Calculated properties

transition-state theory on r2SCAN+rVV10 with PBEsol's prefactor predicts that one Mn adatom at the A step of Pd(111), the step with a square microfacet (remark: this method missed its lab check on barriers; the slab's magnetism may be an artefact; only a scale, as the barrier is under 3 kT) has a terrace site-to-site jump frequency per path at 250 °C of 2.4e+11 s⁻¹ and a terrace site-to-site jump frequency per path at 400 °C of 4e+11 s⁻¹. ωB97M-V/C-PCM//B3LYP-D4 gives the wet-etch step in which aqueous OH⁻ breaks the W-O bond of the WO3 cluster model WO2(OH)-OWO2OH (hydrolysis reaction, 2 additional explicit waters, etchant concentration 1 mol/L) (remark: this method missed its lab check; in ωB97M-V/SMD it lies below a neighboring minimum, so is no barrier from that side; includes the metal's uptake of water; the metal may hold too few waters; forms with a further bridge, which can be much lower, were left out) a transition-state Gibbs energy with respect to the separated reactants (W–O scission, 25 °C) of -154.7 kJ mol⁻¹. r2SCAN predicts that Si- and Ce-codoped o-HfO2 (Pca2₁), Si at 3.12% and Ce at 3.12% of the cation sublattice (no applied stress, Hf30SiCeO64 quasirandom supercell (one configuration), homogeneous reversal via polar-spacer layer interchange) (remark: the same calculation in r2SCAN+rVV10 missed its lab check; another path to the same state is lower; real films switch at far lower fields) has an intrinsic coercive field from max. dE/dP along the path, forward switching of 11.6 MV/cm and an intrinsic coercive field from max. dE/dP along the path, backward switching of 12.0 MV/cm. HSE06-D3(BJ)//r2SCAN+rVV10 gives the reaction O-AlEt2* + O3 → O-AlEt(CH2CH2-OOOH)* (oxidant's insertion; following O-H* + AlEt3 → O-AlEt2* + C2H6; the grafted Al is bonded to one O and one OH of the surface) on α-cristobalite SiO2(101) with 4.9 Q3 silanols (single Si-OH) per nm² (1.63 nm² simulation cell) (remark: not checked against measurements; a higher saddle may lie on the way; a lower path may exist; a spin crossing wasn't calculated; a structure isn't fully relaxed; an electron probably moves on adsorption; its electronic state is in doubt; one determinant describes ozone poorly; the surface has already gained unpaired spins) an energy barrier measured from the adsorbed state of 0.94 eV.